DFT results

Compound  System  Functional  Remark  Result
neutral aqueous hydrolysis of Si(OH)₃–OSiH₃ (a cluster mimicking SiO₂) at the Si–O bond  1 further explicit water, in pure water, an alternative to the lowest path found, associative path  LC-ωPBE-D3(BJ)/SMD//B3LYP-D4  this method missed its lab check  Gibbs energy barrier at 25 °C (largest rise from the reactants or any minimum reached first) 115.6 kJ/mol
the aqueous cleavage of the Si-C bond of Si(OH)2-CH2 in the ring Si(OH)2CH2(SiH2CH2)2 (a cluster model of SiC or SiCO) by F⁻  3 further explicit waters, etchant at 1 mol/L, associative path  r2SCAN-D4/SMD//B3LYP-D4  this method missed its lab check  Gibbs energy barrier at 25 °C (largest rise from the reactants or any minimum reached first) 136.9 kJ/mol; log10 of the Eyring rate per bond in s⁻¹ (25 °C, 1 mol/L of etchant) -11.2
the aqueous oxidation of the Ge-Si bond of GeH2(SiH3)-SiH3 (a cluster model of SiGe) by H2O2 with NH3  3 further explicit waters, etchant at 1 mol/L, its parts already together, an alternative to the lowest path found, multistep oxidation  ωB97M-V/SMD//B3LYP-D4  this method missed its lab check; ωB97M-V's barriers for Ge and SiGe are far above those from measured etch rates  Gibbs energy barrier at 25 °C (largest rise from the reactants or any minimum reached first) 80.3 kJ/mol
Ge-H oxidation of Ge(GeH₃)₂F-H (Ge cluster model) by CH3COOOH(aq)  3 extra explicit H2O, [etchant] = 1 M, multistep oxidation pathway  LC-ωPBE-D3(BJ)/SMD//B3LYP-D4  this method missed its lab check; B3LYP-D4 and ωB97M-V disagree, so the saddle may be misplaced; ωB97M-V's barriers for Ge and SiGe are far above those from measured etch rates  Gibbs energy barrier at 25 °C (largest rise from the reactants or any minimum reached first) 147.1 kJ/mol; log10 of the Eyring rate per bond in s⁻¹ (25 °C, 1 mol/L of etchant) -13.0
the aqueous cleavage of the Si-O bond of Si(OSiH3)F2-OSiH3 (a cluster model of SiO2) by water (helped by H2SO4)  3 further explicit waters, etchant at 1 mol/L, its parts already together, associative path  ωB97M-V/SMD//B3LYP-D4  this method missed its lab check  Gibbs energy barrier at 25 °C (largest rise from the reactants or any minimum reached first) 58.9 kJ/mol; log10 of the Eyring rate per bond in s⁻¹ (25 °C, 1 mol/L of preassociated etchant) 2.5
Si-H scission by HF (aq., Si(GeH₃)₃-H cluster for SiGe)  3 extra explicit H2O, [etchant] = 1 M, associative pathway  PBE0-D3(BJ)/SMD//B3LYP-D4  this method missed its lab check  Gibbs energy barrier at 25 °C (largest rise from the reactants or any minimum reached first) 84.9 kJ/mol; log10 of the Eyring rate per bond in s⁻¹ (25 °C, 1 mol/L of etchant) -2.1
Al–N bond cleavage in Al(OH)₂(H₂O)-NHAl(OH)₂(H₂O) (a cluster model of AlN) by HBr in aqueous solution  alternative to the lowest reaction path found, bond from metal to entering group formed first, 3 extra explicit waters, c(etchant) = 1 mol/L, etchant fragments already together  PBE0-D3(BJ)/SMD//B3LYP-D4  this method missed its lab check; the metal has fewer neighbors than in many solids, so may react far more easily than its film; the metal may hold too few waters; ωB97M-V's barriers on metals are below measured ones; forms with a further bridge, which can be much lower, were left out  Gibbs energy barrier at 25 °C (largest rise from the reactants or any minimum reached first) 74.1 kJ/mol
the aqueous cleavage of the Si-N bond of Si(NH2)2F-NHSiH3 (a cluster model of silicon nitride) by F⁻  2 further explicit waters, etchant at 1 mol/L, an alternative to the lowest path found, associative path  PBE0-D3(BJ)/SMD//B3LYP-D4  this method missed its lab check; ωB97M-V's Si-N barriers are far below those from measured etch rates  Gibbs energy barrier at 25 °C (largest rise from the reactants or any minimum reached first) 75.1 kJ/mol
Ga-N cleavage by aqueous acetic acid in a Ga(OH)₂(H₂O)-NHGa(OH)₂(H₂O) cluster representing GaN  3 added explicit waters, c(etchant) = 1 mol/L, via initial addition of the new group to the metal  r2SCAN-D4/SMD//B3LYP-D4  this method missed its lab check; the metal has fewer neighbors than in many solids, so may react far more easily than its film; the metal may hold too few waters; ωB97M-V's barriers on metals are below measured ones; forms with a further bridge, which can be much lower, were left out  Gibbs energy barrier at 25 °C (largest rise from the reactants or any minimum reached first) 44.0 kJ/mol; log10 of the Eyring rate per bond in s⁻¹ (25 °C, 1 mol/L of etchant) 5.1
Sc–O bond cleavage in Sc(OH)F(H₂O)-OSc(OH)₂(H₂O) (a cluster model of Sc₂O₃) by F⁻ in aqueous solution  3 added explicit waters, c(etchant) = 1 mol/L, via initial addition of the new group to the metal  LC-ωPBE-D3(BJ)/SMD//B3LYP-D4  this method missed its lab check; the metal has fewer neighbors than in many solids, so may react far more easily than its film; the metal may hold too few waters; ωB97M-V's barriers on metals are below measured ones; forms with a further bridge, which can be much lower, were left out  Gibbs energy barrier at 25 °C (largest rise from the reactants or any minimum reached first) 49.7 kJ/mol; log10 of the Eyring rate per bond in s⁻¹ (25 °C, 1 mol/L of etchant) 4.1
aqueous cleavage of the Sn-O bond of Sn(OH)3-OZn(OH)(H2O)2 (a cluster model of an oxide of In, Ga, Zn or Sn, such as IGZO or ITO) by HF  3 added explicit waters, c(etchant) = 1 mol/L, via initial addition of the new group to the metal  LC-ωPBE-D3(BJ)/SMD//B3LYP-D4  this method missed its lab check; the metal has fewer neighbors than in many solids, so may react far more easily than its film; the metal may hold too few waters; ωB97M-V's barriers on metals are below measured ones; forms with a further bridge, which can be much lower, were left out  Gibbs energy barrier at 25 °C (largest rise from the reactants or any minimum reached first) 56.4 kJ/mol; log10 of the Eyring rate per bond in s⁻¹ (25 °C, 1 mol/L of etchant) 2.9
the aqueous oxidation of the Si-Si bond of Si(SiH3)2(OH)-SiH3 (a cluster model of silicon) by H2O2  3 further explicit waters, etchant at 1 mol/L, multistep oxidation  LC-ωPBE-D3(BJ)/SMD//B3LYP-D4  this method missed its lab check  Gibbs energy barrier at 25 °C (largest rise from the reactants or any minimum reached first) 119.0 kJ/mol; log10 of the Eyring rate per bond in s⁻¹ (25 °C, 1 mol/L of etchant) -8.1
Ti–O bond cleavage in Ti(OH)₂F-OTi(OH)₃ (a cluster model of TiO₂) by H₃PO₄ in aqueous solution  3 added explicit waters, c(etchant) = 1 mol/L, via initial addition of the new group to the metal  r2SCAN-D4/SMD//B3LYP-D4  this method missed its lab check; rough, as its top isn't a saddle; the metal has fewer neighbors than in many solids, so may react far more easily than its film; the metal may hold too few waters; ωB97M-V's barriers on metals are below measured ones; forms with a further bridge, which can be much lower, were left out  Gibbs energy barrier at 25 °C (largest rise from the reactants or any minimum reached first, even off the path) 55.4 kJ/mol; log10 of the Eyring rate per bond in s⁻¹ (25 °C, 1 mol/L of etchant) 3.1
Sc–O bond cleavage in ScF₂(H₂O)-OSc(OH)₂(H₂O) (a cluster model of Sc₂O₃) by F⁻ in aqueous solution  3 additional explicit water molecules, 1 M etchant, alternative to the lowest pathway found, incoming group binds to the metal first  ωB97M-V/SMD//B3LYP-D4  this method missed its lab check; the metal has fewer neighbors than in many solids, so may react far more easily than its film; the metal may hold too few waters; ωB97M-V's barriers on metals are below measured ones; forms with a further bridge, which can be much lower, were left out  Gibbs energy barrier at 25 °C (largest rise from the reactants or any minimum reached first) 55.6 kJ/mol
oxidation of the Ge–Te bond in the GeTe cluster model GeH₂(OH)-TeGeH₃ by H₂O₂ in aqueous solution  explicit solvation by 3 extra H2O, etchant conc. 1 M, nonconcerted oxidation, alternate mechanism to the lowest found  ωB97M-V/C-PCM//B3LYP-D4  this method missed its lab check; probably too high, as this functional overestimates saddles with a long O-O bond  Gibbs energy barrier at 25 °C (largest rise from the reactants or any minimum reached first) 121.3 kJ/mol
aqueous oxidation of the Si-Si bond of Si(SiH3)2(OH)-SiH3 (a cluster model of silicon) by peracetic acid with HF  extra explicit H2O: 3, etchant: 1 M and preassociated, oxidation: multistep  PBE0-D3(BJ)/SMD//B3LYP-D4  this method missed its lab check  Gibbs energy barrier at 25 °C (largest rise from the reactants or any minimum reached first) 84.1 kJ/mol; log10 of the Eyring rate per bond in s⁻¹ (25 °C, 1 mol/L of preassociated etchant) -1.9
the aqueous cleavage of the Si-N bond of Si(OH)3-NH2 (a cluster model of silicon nitride) by water (helped by H3PO4)  3 further explicit waters, etchant at 1 mol/L, associative path  LC-ωPBE-D3(BJ)/SMD//B3LYP-D4  this method missed its lab check; ωB97M-V's Si-N barriers are far below those from measured etch rates  Gibbs energy barrier at 25 °C (largest rise from the reactants or any minimum reached first, even off the path) 52.7 kJ/mol; log10 of the Eyring rate per bond in s⁻¹ (25 °C, 1 mol/L of etchant) 3.6
the aqueous cleavage of the Si-N bond of Si(SiH3)2(NH2)-NHSiH3 (a cluster model of silicon-rich nitride) by acid hydrolysis with H3O⁺  3 further explicit waters, etchant at 1 mol/L, associative path  LC-ωPBE-D3(BJ)/SMD//B3LYP-D4  this method missed its lab check; ωB97M-V's Si-N barriers are far below those from measured etch rates  Gibbs energy barrier at 25 °C (largest rise from the reactants or any minimum reached first) 28.1 kJ/mol; log10 of the Eyring rate per bond in s⁻¹ (25 °C, 1 mol/L of etchant) 7.9
Si-Ge bond oxidation by HO₂⁻(aq) (Si(OSiH₃)(GeH₃)₂-GeH₃ cluster, model for SiGe under native oxide)  3 extra explicit H2O, [etchant] = 1 M, multistep oxidation pathway  r2SCAN-D4/SMD//B3LYP-D4  this method missed its lab check; rough, as its top isn't a saddle; ωB97M-V's barriers for Ge and SiGe are far above those from measured etch rates  Gibbs energy barrier at 25 °C (largest rise from the reactants or any minimum reached first) 25.3 kJ/mol; log10 of the Eyring rate per bond in s⁻¹ (25 °C, 1 mol/L of etchant) 8.4
Ga–N bond cleavage in GaCl₂(H₂O)-NH₂ (a cluster model of GaN) by H₃PO₄ in aqueous solution  3 added explicit waters, c(etchant) = 1 mol/L, via initial addition of the new group to the metal  PBE0-D3(BJ)/SMD//B3LYP-D4  this method missed its lab check; the metal has fewer neighbors than in many solids, so may react far more easily than its film; the metal may hold too few waters; ωB97M-V's barriers on metals are below measured ones  Gibbs energy barrier at 25 °C (largest rise from the reactants or any minimum reached first) 62.5 kJ/mol; log10 of the Eyring rate per bond in s⁻¹ (25 °C, 1 mol/L of etchant) 1.8
aqueous cleavage of the Si-O bond of Si(C2H5)(OH)2-OSiH3 (a cluster model of a low-k film or a silane's monolayer) by acid hydrolysis with H3O⁺  3 extra explicit H2O, [etchant] = 1 M, associative pathway  r2SCAN-D4/SMD//B3LYP-D4  this method missed its lab check; probably too high, as the hydronium must stay beside the bond  Gibbs energy barrier at 25 °C (largest rise from the reactants or any minimum reached first) 88.4 kJ/mol; log10 of the Eyring rate per bond in s⁻¹ (25 °C, 1 mol/L of etchant) -2.7
acid hydrolysis of the Si–O bond in the low-k organosilicate cluster model Si(CH₃)(OH)₂-OSiH₃ by aqueous H₃O⁺  3 extra explicit H2O, [etchant] = 1 M, associative pathway  ωB97M-V/SMD//B3LYP-D4  this method missed its lab check; probably too high, as the hydronium must stay beside the bond  Gibbs energy barrier at 25 °C (largest rise from the reactants or any minimum reached first) 87.7 kJ/mol; log10 of the Eyring rate per bond in s⁻¹ (25 °C, 1 mol/L of etchant) -2.6; log10 of the second-order Eyring rate constant per bond in L mol⁻¹ s⁻¹ (25 °C, dilute limit) -2.6
the aqueous oxidation of the Si-Ge bond of Si(GeH3)(OH)2-GeH3 (a cluster model of SiGe) by HOCl  3 further explicit waters, etchant at 1 mol/L, multistep oxidation  PBE0-D3(BJ)/SMD//B3LYP-D4  this method missed its lab check; ωB97M-V's barriers for Ge and SiGe are far above those from measured etch rates  Gibbs energy barrier at 25 °C (largest rise from the reactants or any minimum reached first) 72.9 kJ/mol; log10 of the Eyring rate per bond in s⁻¹ (25 °C, 1 mol/L of etchant) 0.0
Si–C bond cleavage by aqueous OH⁻ in the low-k organosilicate cluster model SiF₃-CH₃  no further explicit waters, etchant at 1 mol/L, associative path  ωB97M-V/SMD//B3LYP-D4  this method missed its lab check; with so few waters the separated reactants lie too high, so the etchant seems too reactive  Gibbs energy barrier at 25 °C (largest rise from the reactants or any minimum reached first) 152.4 kJ/mol; log10 of the Eyring rate per bond in s⁻¹ (25 °C, 1 mol/L of etchant) -13.9; log10 of the second-order Eyring rate constant per bond in L mol⁻¹ s⁻¹ (25 °C, dilute limit) 3.6
the aqueous cleavage of the Y-O bond of Y(OH)F(H2O)-OY(OH)2(H2O) (a cluster model of Y2O3) by H3PO4  3 further explicit waters, etchant at 1 mol/L, a path on which the metal first binds the new group  ωB97M-V/SMD//B3LYP-D4  this method missed its lab check; the vibrations don't confirm a saddle; the metal has fewer neighbors than in many solids, so may react far more easily than its film; the metal may hold too few waters; ωB97M-V's barriers on metals are below measured ones; forms with a further bridge, which can be much lower, were left out  Gibbs energy barrier at 25 °C (largest rise from the reactants or any minimum reached first) 31.1 kJ/mol; log10 of the Eyring rate per bond in s⁻¹ (25 °C, 1 mol/L of etchant) 7.3
aqueous cleavage of the Si-O bond of Si(C(CH3)3)(OH)2-OSiH3 (a cluster model of a low-k film or a silane's monolayer) by F⁻  3 extra explicit H2O, [etchant] = 1 M, associative pathway  PBE0-D3(BJ)/SMD//B3LYP-D4  this method missed its lab check  Gibbs energy barrier at 25 °C (largest rise from the reactants or any minimum reached first) 90.1 kJ/mol; log10 of the Eyring rate per bond in s⁻¹ (25 °C, 1 mol/L of etchant) -3.0
SiH₂(GeH₃)-GeH₃ + 2 HF reaction (aqueous, Si-Ge cleavage, SiGe cluster model)  extra explicit H2O: 3, etchant: 1 mol/L, preassociated, pathway: direct, no adduct  PBE0-D3(BJ)/SMD//B3LYP-D4  this method missed its lab check; ωB97M-V's barriers for Ge and SiGe are far above those from measured etch rates  Gibbs energy barrier at 25 °C (largest rise from the reactants or any minimum reached first) 115.2 kJ/mol; log10 of the Eyring rate per bond in s⁻¹ (25 °C, 1 mol/L of preassociated etchant) -7.4
Si-Si scission by HF(aq) (Si model cluster: SiH(SiH₃)(OH)-SiH₃)  3 extra explicit H2O, [etchant] = 1 M, associative pathway  DLPNO-CCSD(T)/CBS//B3LYP-D4 plus ωB97M-V/SMD solvation  this method missed its lab check  Gibbs energy barrier at 25 °C (largest rise from the reactants or any minimum reached first) 97.1 kJ/mol; log10 of the Eyring rate per bond in s⁻¹ (25 °C, 1 mol/L of etchant) -4.2
the aqueous cleavage of the Si-N bond of Si(SiH3)(NH2)2-NHSiH3 (a cluster model of silicon-rich nitride) by H3PO4  3 further explicit waters, etchant at 1 mol/L, an alternative to the lowest path found, associative path  ωB97M-V/C-PCM//B3LYP-D4  this method missed its lab check; rough, as a constrained structure stands in for a saddle; ωB97M-V's Si-N barriers are far below those from measured etch rates  Gibbs energy barrier at 25 °C (largest rise from the reactants or any minimum reached first) 93.1 kJ/mol
the aqueous oxidation of the Si-H bond of SiH(SiH3)2-H (a cluster model of silicon) by H2O2 with NH3  3 further explicit waters, etchant at 1 mol/L, its parts already together, multistep oxidation  ωB97M-V/C-PCM//B3LYP-D4  this method missed its lab check  Gibbs energy barrier at 25 °C (largest rise from the reactants or any minimum reached first) 115.4 kJ/mol; log10 of the Eyring rate per bond in s⁻¹ (25 °C, 1 mol/L of preassociated etchant) -7.4
Si-O bond breaking by H₂F₃⁻(aq) in SiO₂ modeled as a Si(OSiH₃)₃-OH cluster  3 extra explicit H2O, [etchant] = 1 M, associative pathway  ωB97M-V/C-PCM//B3LYP-D4  this method missed its lab check  Gibbs energy barrier at 25 °C (largest rise from the reactants or any minimum reached first) 59.0 kJ/mol; log10 of the Eyring rate per bond in s⁻¹ (25 °C, 1 mol/L of etchant) 2.5
Si–Sn bond cleavage in SiH₂(OH)-SnH₃ (a cluster model of SiGeSn) by HF in aqueous solution  3 extra explicit H2O, [etchant] = 1 M, associative pathway  DLPNO-CCSD(T)/CBS//B3LYP-D4 plus ωB97M-V/SMD solvation  this method missed its lab check  Gibbs energy barrier at 25 °C (largest rise from the reactants or any minimum reached first) 71.0 kJ/mol; log10 of the Eyring rate per bond in s⁻¹ (25 °C, 1 mol/L of etchant) 0.4